DFT results

chalcopyrite AgAlS2, (1 0 1)-oriented surface, terminated by Ag over S, from the bulk band edges by r²SCAN -> electron affinity (EA) 3.59 eV
triclinic Ba3O9Sb2Sr in No. 2, Sr vacancy, site 1b at 0 0 0.5 by r²SCAN with HSE06 band edges -> ZPL (e⁻ capture at q = -1) 3.75 eV, reorganisation energy λ for electron capture by a centre of charge -1 1.48 eV, average phonon energy for electron capture in charge state -1 50 meV, classical electron capture barrier for charge state -1 0.87 eV, peak emission energy Eem for electron capture at charge -1 (if radiative) 2.27 eV, emission FWHM at room temperature for electron capture in charge state -1 0.74 eV
gamma-GeMg2O4, Mg vacancy, in the growth that favours it most by r²SCAN with HSE06 band edges (remark: further charges may be stable) -> formation energy with the Fermi level at midgap 2.87 eV
Ba3SrTi4O12 in I4mm, (110) surface, ending in half a plane of O over Ba2Ti2O2, from the bulk band edges by r²SCAN -> IP 6.01 eV
α-I2Zr, H interstitial defect, in the growth that favours it most by r²SCAN+rVV10 with HSE06 band edges -> formation energy with the Fermi level at midgap 0.56 eV
NiV2S4 in C2/m, Ni and V on each other's sites, charge: 0 by r²SCAN -> E_f (close antisite pair) 0.28 eV
zincblende AsB, S hopping between interstitial positions, q=0 by r²SCAN (remark: this method missed its lab check) -> migration energy for three-dimensional diffusion 1.01 eV
orthorhombic AsH2LiO4 in No. 33, (0 1 0)-oriented surface, terminated by Li over 2 O, from the bulk band edges by r²SCAN -> IP 7.99 eV
BaAu3Ge in P4/nmm, dilute As solute by r²SCAN (remark: it replaces Au; with a chemical potential of -0.32 eV for the replaced atom) -> enthalpy of solution from the pure element -0.48 eV
orthorhombic ordered Mg0.5Zn0.5Se in No. 33, Se antisite on the Zn site by r²SCAN+rVV10 with HSE06 band edges -> FWHM at room temperature of the luminescence from hole capture by a centre of charge -2 0.35 eV
rhombohedral LaMg9Sr2 in No. 166, (0001)-oriented surface, terminated by Sr over 3 Mg by r²SCAN -> work function φ 2.10 eV
trigonal Bi2O6Sr in No. 162, O vacancy by HSE06 -> charge-state transition level (2+/+) referenced to the VBM 1.76 eV, charge-state transition level (2+/+) under the CBM 1.01 eV, charge-state transition level (+/0) referenced to the VBM 2.14 eV, charge-state transition level (+/0) under the CBM 0.63 eV, charge-state transition level (0/-) referenced to the VBM 2.70 eV, charge-state transition level (0/-) under the CBM 0.07 eV